Ta4N3 (#139), tungsten interstitial, ordered alloy
functional: PBEsol on r²SCAN geometries
remark: not checked against measurements
W defect formation energy (reference: elemental bulk W): 8.99 eV

hydrogenated amorphous silicon carbide (SiC:H) with 42% H (modelled as Si40C44H60), reaction Si-Si + NH3 → Si-NH2 + H-Si of one molecule with one Si-Si bond, at one 2.31 Å bond picked as typical, with the attacked Si bonded to 1 H, 2 C and 1 Si, and the leaving Si to 2 C and 2 Si at angles of 103°, 113° and 114° to the bond
functional: rev-vdW-DF2 on r²SCAN+rVV10 geometries
remark: barely checked against measurements; the glass is a bond-switching model; other bonds change too; probably about 0.2 eV too low, to judge by coupled cluster on molecules
transition state energy E_TS (referenced to the free gas and pristine glass): 2.86 eV
barrier to reaction from the molecule's energetically most favourable state beside the bond: 2.83 eV

reaction SnF(NH2)2(g) + e⁻ → SnF(NH2)⁺(g) + NH2(g) + 2e⁻
functional: B2GP-PLYP-D3(BJ)//ωB97X-D3(BJ)
remark: not checked against measurements
0 K thermochemical threshold energy: 10.09 eV

otherwise H-terminated Si(001)-(2×1) with rebonded SB steps, reaction CH3* + H* → CH4(g) (recombinative desorption) at the two atoms of the upper terrace's last dimer (Ge-CH3 and Ge-H), surface supercell of 4.73 nm²
functional: HSE06-D3(BJ)//r²SCAN+rVV10 with a CCSD(T) cluster correction
remark: not checked against measurements
energy of reaction to the separated products: 1.11 eV
energy of reaction to the adsorbed products (desorption not included): 0.95 eV
desorption energy of the volatile product: 0.17 eV

ScF3(100) (5-fold-coordinated site), reaction Sc* + 3 F* + 3 SiCl4(g) → Sc vacancy + ScCl3(g) + 3 SiFCl3(g) at a top Sc atom (originally bonded to 5 F), cell area 1.62 nm²
functional: rev-vdW-DF2//r²SCAN+rVV10
remark: r2SCAN+rVV10 missed its lab check on which materials etch; the vacancy's form may be peculiar to r2SCAN+rVV10
overall energy of reaction per atom etched: 4.13 eV

Sc (#194), (10-12) CTB
functional: PBEsol on r²SCAN geometries
remark: not checked against measurements
planar fault energy: 172 mJ/m²

corundum (Al2O3), phosphorus dopant on an aluminum site, charge -1, spin 1/2, about C3 symmetry, nucleus: O with 4 Al at 1.87 to 1.98 Å, 2.9 Å from the atom with the most spin, mean of 3 alike
functional: r²SCAN on HSE06 geometries
remark: in a test radical the isotropic part was over 25% off the all-electron value
isotropic ¹⁷O hyperfine constant A_iso: -16.7 MHz
anisotropic ¹⁷O hyperfine coupling constant b (A∥ = a + 2b): -3.42 MHz

wurtzite AlN (P63mc), Si on N's site, charge -1, no free-carrier scattering, averaged over directions
functional: r²SCAN + T-matrix and Boltzmann transport
remark: this method missed its lab check on dopants that give free carriers; the defect's scattering is probably a little low; the change in the bonds probably reaches beyond the atoms calculated
critical defect concentration for a 10% drop in κ_L at room temperature: 3.9e+18 cm⁻³
critical defect concentration for a 50% drop in κ_L at room temperature: 6.3e+19 cm⁻³

amorphous Al2O3 on bixbyite In2O3(001), model's 46 In atoms bonded to six O in the bixbyite In2O3 in a stack
functional: PBEsol on HSE06 geometries
remark: atoms' shifts narrowly missed their lab check; one small model of the interface
mean initial-state In 3d binding-energy shift (relative to the mean line inside the bixbyite In2O3): 0.03 eV
lowest initial-state In 3d binding-energy shift (relative to the mean line inside the bixbyite In2O3): -0.21 eV
highest initial-state In 3d binding-energy shift (relative to the mean line inside the bixbyite In2O3): 0.59 eV

the gas-phase reaction [In(CF3)3]2 → 2 In(CF3)3
functional: ωB97M-V//PBE0-D3(BJ)
remark: the dimer is a loose pair
enthalpy of dissociation at 298 K: 83.7 kJ mol⁻¹
free energy change ΔG for the reaction at 298 K, 1 bar: 12 kJ mol⁻¹
free energy change ΔG for the reaction at 500 K, 1 bar: -39 kJ mol⁻¹
free energy change ΔG for the reaction at 700 K, 1 bar: -90 kJ mol⁻¹

0.5 ML O(3-fold hollow)/Mo(110)-(2×1), F atom (bonded to 3 Mo of the surface; one of 2 alike) of reacted F2 (split into 2 × F (on Mo)), adsorbate coverage of 0.89 per nm²
functional: RPBE ΔSCF on r²SCAN+rVV10 geometries
remark: its lab check passed, but had no case like this; other products may be lower
binding energy E_b of the fluorine 1s level with respect to the Fermi energy after calibration to one experimental line: 684.34 eV

a 6-atom Mo cluster on Si(111), with one CH3 on each top Si atom, lowest form found, unreacted with the surface
functional: HSE06+D3(BJ)//r²SCAN+rVV10
remark: the same calculation in r2SCAN+rVV10 missed its lab check; an atom lies within the surface; includes the cost of raising sunken adatoms to the surface; rests on an intact structure that is metastable against reacting with the surface
E_b/n relative to isolated adatoms (positive = attractive): 0.62 eV

InGaZnO4 (amorphous, 6.9 surface OH per nm²), surface Ga atom (bonded to 4 O, and to F of the adsorbate; 1.5 Å below the adsorbate-free surface's top heavy atom) beside reacted F2 (split into F (on Ga and Zn) and F (on Ga)), adsorbate coverage of 0.86 per nm²
functional: PBEsol ΔSCF on r²SCAN+rVV10 geometries
remark: its lab check passed, but had no case like this; one small patch, and a learned potential made the glass; the surface is metastable, as it has a lower form; other products may be lower
Ga 2p3/2 chemical shift referenced to the substrate's own Ga 2p3/2 line: 0.85 eV

α-cristobalite SiO2(101) with 4.9 OCH3 per nm² and adsorbed NH3, coverage 0.61 per nm², reacted: split into CH5N (with CH3 from the surface, unbound) and H (on O), 1 N-H bond opened
functional: rev-vdW-DF2//r²SCAN+rVV10
remark: not checked against measurements; other products may be lower
E_ads for reactive adsorption from the gas phase (negative if exothermic): -0.83 eV

gas-phase dissociation SiH2(NHtBu)2 → SiH(NHtBu)2 + H
functional: B2GP-PLYP-D3(BJ)//ωB97X-D3(BJ)
remark: not checked against measurements
BDE(0 K): 3.89 eV

aqueous conversion of [Pb(C3H4N2)(OH)(H2O)2]⁺ (distorted seesaw, singlet, ligand bound by 1 ring N, protonated at ring N) to [Pb(C3H4N2)(OH)(H2O)]⁺ (trigonal pyramidal, singlet, ligand bound by 1 ring N, protonated at ring N), balanced by liquid water; ligand, in any protonation state: pyrazole
functional: PBE0-D3(BJ)/SMD//B3LYP-D4 with no outer waters
remark: not checked against measurements
ΔG°(25 °C): -3.8 kJ mol⁻¹

wurtzite GaN, gold interstitial, lowest-energy configuration for each charge state
functional: DD-r²SCAN
remark: not checked against measurements
lowest eigenvalue of the elastic dipole tensor in charge state 0 (positive for lattice expansion): 27.5 eV
intermediate principal elastic dipole component, charge 0 (sign convention: positive = expansive): 28.8 eV
highest principal component of the elastic dipole tensor, P_max (charge state 0, positive for expansion of the host): 37.1 eV

the gas-phase dissociative electron attachment e⁻ + Ru(CO)2(PH3) → Ru(CO)2⁻ + PH3
functional: PBE0-D3(BJ)//ωB97X-D3(BJ)
remark: not checked against measurements
0 K thermochemical threshold energy: 0.09 eV

Y-doped, O-deficient Pca2_1 ZrO2 with Y on 6.25% of cation sites and O vacancies on 1.56% (charge-compensating) plus 1.56% (uncompensated) of the O sites, 0 GPa, Zr30Y2O62 quasirandom supercell, single configuration
functional: r2SCAN meta-GGA
remark: not checked against measurements
mean strain-clamped static permittivity, electronic plus ionic: 26.6
ε_∞ (mean): 5.15
ε_aa(0) at fixed strain, a being the long axis: 21.8
static relative permittivity ε_r along the b axis at constant strain: 27.7
κ along the polar axis c (static, fixed strain): 30.3

an isolated pair of neutral Ag and Pt atoms, lowest electronic state found, classical scattering by the repulsive part of the potential, by centre-of-mass energy
functional: scalar-relativistic r²SCAN
remark: not checked against measurements
σ_m at 100 eV: 5.41 Å²
σ_m at 300 eV: 3.56 Å²
σ_m at 1000 eV: 2.08 Å²
σ_m at 3000 eV: 1.18 Å²

Ir(CO) on CO/Ir(111) at a precoverage of 5.8 CO/nm², A = 1.03 nm²
functional: optB88-vdW//rev-vdW-DF2
remark: the same calculation in rev-vdW-DF2 missed its lab check on clean surfaces
formation energy (reference phases: Ir(s), CH4(g), H2O(g), H2(g)): 2.31 eV
adsorption energy relative to that on the clean surface (positive = destabilized): 0.19 eV

reconstructed clean β-Ga2O3(010) surface after replacement of 5.1 O atoms per nm² with 2 F each, reaction O(surface) + F2(g) → 2 F(surface) + 1/2 O2(g), cell area 1.37 nm²
functional: r²SCAN+rVV10
remark: not checked against measurements; a rebuilt layer, which a real surface needn't reach
mean differential reaction energy over the range from zero to this coverage: -5.47 eV

wurtzite GaN alloyed with Ca and Zr at 8.33% and 8.33% of the cation sites, respectively, zero stress, one Ga40Ca4Zr4N48 special quasirandom structure (SQS), single-domain
functional: r²SCAN+rVV10
clamped-ion piezoelectric constant e33: -0.86 C/m²
internal-strain part of the piezoelectric stress constant e33: 1.99 C/m²
unrelaxed-ion elastic constant C33: 400 GPa

Ru(10-15): SiHSiH* → 2 SiH*
functional: optB88-vdW//rev-vdW-DF2
remark: the same calculation in rev-vdW-DF2 missed its lab check; an adsorbate has partly split
E_TS − E_IS, with the adsorbed reactant as initial state: 0.81 eV

(110) face of rutile TiO2 without adsorbates, etch step PF3(g) → F (on 1 Ti) + PF2 (on 1 O and 1 Ti) (PF3 breaking its P-F bond), cell area 1.15 nm²
functional: transition-state theory on RPBE//r²SCAN+rVV10
remark: not checked against measurements; sensitive to the slab's thickness
log10 of the gas-surface reaction rate per open site in s⁻¹ at 1 Torr and 25 °C, gas phase as the initial state: -19.5
log10 of the gas-surface reaction rate per open site in s⁻¹ at 1 Torr and 250 °C, gas phase as the initial state: -10.6
log10 of the gas-surface reaction rate per open site in s⁻¹ at 1 Torr and 600 °C, gas phase as the initial state: -5.7

a (111) superlattice of rock-salt SrO and BaO, 1 and 1 cation planes in turn, stress-free, space group R-3m, pseudocubic axes a ≤ b ≤ c, single domain at 0 K and fixed strain
functional: DFT-LDA
remark: not checked against measurements
dielectric constant κ normal to the layers, averaged over the field range ±1 MV/cm: 32.7
induced polarization P_ind (1 MV/cm, E ⊥ layers): 2.80 μC/cm²
volumetric energy density on charging to 1 MV cm⁻¹ perpendicular to the layer planes: 1.41 J/cm³

splitting of surface-bound MoO2(NH2)Cl2 into surface-bound MoO2(NH2)Cl and one chlorine adatom on the (001) face of beta-Mo2N terminated by molybdenum and nitrogen
functional: rev-vdW-DF2
remark: this method puts whole depositions too far uphill
reaction energy with each species adsorbed separately: -1.18 eV

H at an interstitial site in amorphous In-Zn oxide (In:Zn = 1:5 at. ratio), sample #2 (150 atoms), Fermi level at the CBM, relative to ½H2
functional: HSE06 hybrid DFT
remark: a learned potential made the glass; the activation energy is too high, to judge by measurements
E_f + E_m (lowest formation energy, long-range migration barrier), q = +1: 0.01 eV

gas-phase dissociative electron attachment e⁻ + nOctSH → CH2CH2CH2CH2CH2CH2SH + C2H5⁻, parent molecule: 1-octanethiol
functional: ωB97M-V//ωB97X-D3(BJ)
remark: not checked against measurements
0 K thermochemical threshold energy: 3.98 eV

adsorbed B2H6 on unpassivated Ge(100) with a p(2×2) buckled-dimer reconstruction, molecularly adsorbed at 0.78 per nm²
functional: ωB97M-V//r²SCAN+rVV10
remark: the same calculation in r2SCAN+rVV10 missed its lab check; at best metastable, as a reacted form is lower in r2SCAN+rVV10
binding energy to the surface (negative if bound): -0.44 eV

bimolecular gas-phase exchange GaF3 + Al(C2H5)3 → Ga(C2H5)F2 + Al(C2H5)2F
functional: ωB97X-D3(BJ)
length of the newly formed Ga–C bond in the first product: 1.94 Å
MBO(Ga–C) for the new bond in the first product: 1.06
Hirshfeld charge of Ga in the first product: 0.67 e
r_Al–F (new bond in product 2): 1.67 Å
second-product Mayer bond order for the newly created Al–F bond: 1.06
Hirshfeld charge at the Al center of the second product: 0.63 e

amorphous indium gallium zinc oxide with an atomic ratio of In:Ga:Zn = 1:3:2, O atom (bonded to 1 In and 2 Ga; 2.54 Å from the defect) at an O vacancy holding two H (charge 0; as two H on metals; the missing O was bonded to 2 In, 1 Ga and 1 Zn; nearest metals In at 1.6 Å, Ga at 1.8 Å, Zn at 2.7 Å, In at 3.3 Å and Ga at 3.8 Å)
functional: LAK on r²SCAN geometries
remark: such values missed their lab check; a learned potential made the glass; the structure isn't a minimum in HSE06; includes a lasting rearrangement of the glass
C_Q (e²qQ/h) of ¹⁷O: -3.43 MHz